crystal & symmetry & functional & calculated band gap Eg [eV] \\
\hline
tetragonal TiCs2ClBr5 & I4mm & HSE06 & 2.8 \\
orthorhombic PdSr3Ba2 & Immm & HSEsol & 0.0 \\